Calculated properties

S substituting for Al at the metastable form of the coincidence interface of Al-terminated θ-CuAl2(001) with N-terminated WC-type TaN(0001), substitutional solute on the Al sublattice at 2.2 Å from the interfacial plane, 1.08 nm² per solute, 3:15 supercell matching, rotation 15°, in-plane strain in TaN of 0.1% and -3.7%
functional: DFT-r2SCAN
remark: not checked against measurements; an idealized interface, with no sites tried inside the TaN; the clean interface may be only metastable; a lower structure may exist
solute segregation energy, referenced to a substitutional site in bulk CuAl<sub>2</sub> (negative values favour segregation): -1.00 eV

Cl substituting for Al at the Σ5 (310)[001] symmetric tilt grain boundary in θ-CuAl<sub>2</sub>, one impurity atom per 0.91 nm²
functional: DFT-r2SCAN
remark: not checked against measurements
segregation energy at the most stable site, relative to a substitutional site in bulk CuAl<sub>2</sub> (negative = favorable segregation): -1.30 eV

Cl substituting for Al at the coincidence interface of Al-terminated θ-CuAl2(001) with O-terminated α-quartz SiO2(0001), substituting for Al 0.6 Å from the interface plane, one solute atom per 1.08 nm², matched at 3:5 surface cells, rotated by 15°, SiO2 strained by 3.5% and -0.4%
functional: DFT-r2SCAN
remark: not checked against measurements; an idealized interface, with no sites tried inside the SiO2; the partner has distorted; the solute relaxes over 1 Å off that site
solute segregation energy, referenced to a substitutional site in bulk CuAl<sub>2</sub> (negative values favour segregation): -2.47 eV

Cu substituting for Al at the coincidence interface of Al-terminated θ-CuAl2(001) with two sheets of graphene, a single antisite per 1.08 nm², commensurate at 3:20 surface unit cells, relative rotation 15°, graphene under 3.5% and -0.4% strain
functional: r²SCAN+rVV10
remark: not checked against measurements; an idealized interface, with no sites tried inside the graphene
segregation energy at the most stable site, relative to a substitutional site in bulk CuAl<sub>2</sub> (negative = favorable segregation): -0.12 eV

Cu substituting for Al at the coincidence interface of Al-terminated θ-CuAl2(001) with Ti(0001), one antisite per 1.08 nm² of interface, 3:15 surface-cell match, rotation angle 15°, Ti under 0.1% and -3.6% in-plane strain
functional: RPBE
remark: not checked against measurements; an idealized interface, with no sites tried inside the Ti; the partner has distorted; the interface was relaxed in a higher electronic state
segregation energy at the most stable site, relative to a substitutional site in bulk CuAl<sub>2</sub> (negative = favorable segregation): -0.31 eV